DFT results

PBEsol predicts that the band of the symmetric C-H stretch of CH3 bonded to C (2 modes per cell) at the reacting site before the step O-H* + (O)2Hf(NEtMe)2* → (O)3Hf(NEtMe)* + HNEtMe (earlier: Hf(NEtMe)4 binds at O-H and loses NEtMe as HNEtMe, then the grafted group loses NEtMe as HNEtMe to another O-H) on amorphous SiO2 with 4.1 OH per nm² (1.5 nm² cell) (remark: not checked against measurements; one small patch, and a learned potential made the glass; rough, from few k-points) has an infrared intensity (per cell, summed over both in-plane directions) of 1.3 km/mol.
PBEsol predicts that the band of the scissor of CH2 bonded to C and N (mixed with the antisymmetric deformation of CH3 bonded to N; antisymmetric deformation of CH3 bonded to C; one mode per cell) at the reacting site after the step N-Hf(NH2)(NEtMe)2* + NH3 → N-Hf(NH2)2(NEtMe)* + HNEtMe (earlier: Hf(NEtMe)4 binds at N-H and loses NEtMe as HNEtMe, then NH3 replaces the grafted group's NEtMe with NH2, releasing HNEtMe) on β-Si3N4(0001) with 6.0 NH2 and 6.0 NH per nm² (1.5 nm² cell) (remark: not checked against measurements; the product may have lower forms; rough, from few k-points) has an infrared intensity (per cell, summed over both in-plane directions) of 9.1 km/mol.
r2SCAN+rVV10 gives the band of the bend of OH bonded to two Al (the 3rd highest in wavenumber of 3 such; one mode per cell) at the reacting site before the step O-H* + SiPh(OMe)3 → O-SiPh(OMe)2* + MeOH on hydroxyl-terminated α-Al₂O₃(0001) (15.3 μ-OH/nm²) (1.4 nm² cell) (remark: not checked against measurements; less sure, as it couples to atoms that were held) an infrared intensity (per cell, field normal to the surface) of 4.9 km/mol.
PBEsol gives the band of the symmetric N-C stretch of CH3 bonded to N (one mode per cell) at the reacting site before the step SiMe3* → SiMe2* + Me* (earlier: SiMe3(NMe2) dissociates at its bond to NMe2) on Ru(0001) (clean) (1.0 nm² cell) (remark: not checked against measurements) an infrared intensity (per cell, field normal to the surface) of 2.8 km/mol.
rev-vdW-DF2 gives the band of the O-H stretch of hydrogen-bonded OH bonded to two Hf (the lower in wavenumber of 2 such; one mode per cell) at the reacting site after the step O-H* + O-HfCl3* → (O)2HfCl2* + HCl (earlier: HfCl4 binds at O-H and loses Cl as HCl) on amorphous HfO2 with 6.7 OH per nm² (1.2 nm² cell) (remark: not checked against measurements; one small patch, and a learned potential made the glass; the product may have lower forms) an infrared intensity (per cell, field normal to the surface) of 35 km/mol.
rev-vdW-DF2 gives the band of the symmetric C-H stretch of CH3 bonded to Ge (one mode per cell) at the reacting site after the step SiH3CH3(g) → SiH3* + CH3* (at the two atoms of one dimer (bare Ge and bare Ge)) on (001) face of silicon (2×1 structure, rest of the surface covered with H) (2.4 nm² cell) (remark: not checked against measurements; the product may have lower forms) an infrared intensity (per cell, field normal to the surface) of 2.9 km/mol.
PBEsol predicts that the band of the antisymmetric deformation of CH3 bonded to N (the higher in wavenumber of 2 such; 2 modes per cell) at the reacting site before the step NMe2* + H* → HNMe2 (earlier: HNMe2 dissociates at a bond to H) on Mo(110) (clean) (1.1 nm² cell) (remark: not checked against measurements) has an infrared intensity (per cell, field normal to the surface) of 9.0 km/mol.